Calculated properties

NbTaC2 in R-3m | vdW-DF-cx | density of states N(E) averaged over approximately E_F ± 0.2 eV: 0.336 states/eV per atom | mean Fermi speed: 7.424 10⁵ m/s
tetragonal AlBiLa2O6 in P4/mmm | WC (remark: doubtful) | density of states N(E) averaged over approximately E_F ± 0.2 eV: 0.317 states/eV per atom
monoclinic HfZrCN in Cm, +3% biaxial strain parallel to (010) | PBEsol | density of states N(E) averaged over approximately E_F ± 0.2 eV: 0.265 states/eV per atom
orthorhombic Mo2NbTi in Imm2 | PBE | density of states N(E) averaged over approximately E_F ± 0.2 eV: 0.830 states/eV per atom | mean Fermi speed: 4.493 10⁵ m/s
orthorhombic W2Si3 in Fmmm | PBE | density of states N(E) averaged over approximately E_F ± 0.2 eV: 0.496 states/eV per atom
LiAl7 in P-6m2 | r²SCAN | density of states N(E) averaged over approximately E_F ± 0.2 eV: 0.353 states/eV per atom
Ta2MoC3 in P-3m1 | PBEsol | density of states N(E) averaged over approximately E_F ± 0.2 eV: 0.412 states/eV per atom
CrAsSe4, sheet, biaxial strain ε_∥ = +1.5% | PBEsol | density of states N(E) averaged over approximately E_F ± 0.2 eV: 0.500 states/eV per atom | spin polarisation near the Fermi level: 23.55 % | maximum atom-resolved spin moment: 2.363 μB | strain energy per atom: 4.414 meV/atom | mean in-plane stress (σ_xx + σ_yy)/2 (negative in compression): 1.297 N/m
SnBi in I-4m2, +1.2% biaxial strain in the (100) plane | r²SCAN | density of states N(E) averaged over approximately E_F ± 0.2 eV: 0.538 states/eV per atom | mean Fermi speed: 10.92 10⁵ m/s | strain energy per atom: 2.148 meV/atom | average in-plane normal stress (+ tensile, − compressive): 0.827 GPa
Ti2NbN3 in I4/mmm, +2.4% biaxial strain in the (001) plane, other dimensions held | PBEsol | density of states N(E) averaged over approximately E_F ± 0.2 eV: 0.453 states/eV per atom | strain energy per atom: 25.40 meV/atom | average in-plane normal stress (+ tensile, − compressive): 16.41 GPa
GaSb3Se2Te4 in Cm | PBE+D3(BJ) (remark: doubtful: the cells may differ in a second way, such as a distortion that only some of them made, so their differences needn't come from the stated change) | density of states N(E) averaged over approximately E_F ± 0.2 eV: 0.184 states/eV per atom
hexagonal Rh3ZrB2 in P6/mmm | LDA | density of states N(E) averaged over approximately E_F ± 0.2 eV: 0.395 states/eV per atom
Nb6AlSb in Pm-3, +1.5% uniaxial strain along [111], other dimensions held | SCAN | density of states N(E) averaged over approximately E_F ± 0.2 eV: 1.315 states/eV per atom
rhombohedral ReSTe in R3m, +1% biaxial strain parallel to (0001) | r2SCAN+D3(BJ) | density of states N(E) averaged over approximately E_F ± 0.2 eV: 0.792 states/eV per atom | mean Fermi speed: 2.898 10⁵ m/s | strain energy per atom: 1.459 meV/atom | average in-plane normal stress (+ tensile, − compressive): 1.042 GPa
SnCuO2, sheet, +2% uniaxial strain along the shortest lattice vector, other dimensions fixed | PBEsol (remark: doubtful) | density of states N(E) averaged over approximately E_F ± 0.2 eV: 0.251 states/eV per atom | uniaxial stress (tension positive): 1.402 N/m
YNi2B2C in I4/mmm | WC | density of states N(E) averaged over approximately E_F ± 0.2 eV: 0.498 states/eV per atom
orthorhombic Mo6W in Fmmm, +0.75% biaxial strain parallel to (001) | PBEsol | density of states N(E) averaged over approximately E_F ± 0.2 eV: 0.567 states/eV per atom | strain energy per atom: 2.298 meV/atom | average in-plane normal stress (+ tensile, − compressive): 3.419 GPa
cubic CuLi2P in Fm-3m | PBE | density of states N(E) averaged over approximately E_F ± 0.2 eV: 0.294 states/eV per atom | mean Fermi speed: 5.014 10⁵ m/s
tetragonal WGe2 in I4/mmm | PBE+D3(BJ) | density of states N(E) averaged over approximately E_F ± 0.2 eV: 0.280 states/eV per atom | mean Fermi speed: 4.675 10⁵ m/s
trigonal Sn2InPd in P-3m1, -1.2% biaxial strain parallel to (10-10) | PBEsol | density of states N(E) averaged over approximately E_F ± 0.2 eV: 0.395 states/eV per atom | mean Fermi speed: 7.452 10⁵ m/s | strain energy per atom: 1.663 meV/atom | average in-plane normal stress (+ tensile, − compressive): -0.992 GPa
hcp Al in P6_3/mmc | PBEsol | density of states N(E) averaged over approximately E_F ± 0.2 eV: 0.420 states/eV per atom | mean Fermi speed: 14.66 10⁵ m/s
trigonal Mo3TiCN3 in P3m1 | PBE | density of states N(E) averaged over approximately E_F ± 0.2 eV: 0.585 states/eV per atom
orthorhombic ordered Hf0.5Ti1.5N in Amm2, +1% biaxial strain parallel to (010) | PBEsol | density of states N(E) averaged over approximately E_F ± 0.2 eV: 0.489 states/eV per atom | strain energy per atom: 3.797 meV/atom | average in-plane normal stress (+ tensile, − compressive): 4.717 GPa
hexagonal PbGa in P6_3/mmc | PBEsol | density of states N(E) averaged over approximately E_F ± 0.2 eV: 0.401 states/eV per atom | mean Fermi speed: 10.19 10⁵ m/s | Drude plasma energy ħω_p averaged over directions: 7.510 eV | free-carrier plasma energy in the ab plane: 7.505 eV | c-axis unscreened plasma energy: 7.522 eV | ⟨ρλ⟩ (orientational average): 11.28 10⁻¹⁶ Ω m²
orthorhombic AlGaNP in Pmm2 | WC (remark: doubtful) | density of states N(E) averaged over approximately E_F ± 0.2 eV: 0.042 states/eV per atom
hexagonal Ir3LaSi2 in P6/mmm | r2SCAN+rVV10 | density of states N(E) averaged over approximately E_F ± 0.2 eV: 0.291 states/eV per atom
Nb2MoN3 in P-6m2, at 4 GPa | LDA | density of states N(E) averaged over approximately E_F ± 0.2 eV: 0.363 states/eV per atom
orthorhombic W2Ta in Fmmm, uniaxial [100] strain of -2% | PBEsol | density of states N(E) averaged over approximately E_F ± 0.2 eV: 0.433 states/eV per atom | mean Fermi speed: 8.079 10⁵ m/s | strain energy per atom: 7.613 meV/atom | uniaxial stress σ (positive in tension): -7.558 GPa
rhombohedral PbIr in R-3m | PBEsol | density of states N(E) averaged over approximately E_F ± 0.2 eV: 0.775 states/eV per atom | mean Fermi speed: 4.966 10⁵ m/s | total-energy difference E − E_P6/mmm: 302.2 meV/atom
trigonal ReHfS2Se2 in P3m1, at the lattice parameters of MoReS2Se2 | rev-vdW-DF2 | density of states N(E) averaged over approximately E_F ± 0.2 eV: 0.850 states/eV per atom
orthorhombic PbCoH3 in Cmcm | r2SCAN+rVV10 | density of states N(E) averaged over approximately E_F ± 0.2 eV: 0.264 states/eV per atom | spin polarisation near the Fermi level: -59.69 %
orthorhombic VWO4 in Cmmm, biaxially strained by +2% in the (001) plane, cell otherwise fixed | r2SCAN+rVV10 | density of states N(E) averaged over approximately E_F ± 0.2 eV: 0.549 states/eV per atom